## amorphous InGaZnO4 (cooled at 270 K/ps), O atom (bonded to 2 Ga and 1 Zn; 3.22 Å from the defect) at an O vacancy (charge 0; the missing O was bonded to 1 In and 2 Zn; nearest metals Zn at 1.7 Å, Zn at 1.7 Å, In at 2.5 Å, Ga at 3.6 Å and Zn at 3.6 Å)
LAK on r2SCAN geometries results
remark: such values missed their lab check; a learned potential made the glass
¹⁷O quadrupolar coupling constant C_Q: 4.65 MHz